Computed values

According to DFT-r2SCAN, TaNb (Pm-3m) has a N(EF) of 1.33 per eV per atom.